Calculated properties

Crystal & Symmetry & Functional & Remark & CBM effective mass [mₑ] \\
\hline
AlCaN3Si & P2_1, #4 & r2SCAN & - & 1.12 \\
KSTl & P3m1, #156 & N12 & - & 0.33 \\
Br3ClI8 & P1, #1 & r2SCAN+D3(BJ) & - & 0.80 \\
AsBePSn & I2_12_12_1, #24 & r2SCAN & - & 0.32 \\
Ag2B2SSe3 & P1, #1 & r2SCAN & - & 0.65 \\
Cl2H2O2PbSr & Cm, #8 & PBEsol & - & 0.74 \\
Br4Cl2InSr2Tl & Pm, #6 & PBEsol & - & 0.78 \\
K2LiP & R3m, #160 & WC & - & 0.16 \\
AsO2SY & P3m1, #156 & PBEsol & - & 0.52 \\
CaCdMg2O4 & Cmmm, #65 & r2SCAN & - & 0.32 \\
Cs2Sb2STe3 & P1 & PBEsol & - & 0.49 \\
Cu2In2STe3 & C2 & mBEEF & - & 0.06 \\
HgMg2O5Zn2 & R3m, #160 & HSE06 & - & 0.33 \\
Nb3O12Ta3Zr2 & P1, #1 & r2SCAN+D3(BJ)-ATM & doubtful & 2.57 \\
GaO3PSr3 & P6_3/mmc, #194 & mTASK & - & 0.36 \\
As4In4SZn & R3m, #160 & r2SCAN+rVV10 & doubtful: the gap is so narrow that the bands may be inverted & 0.03 \\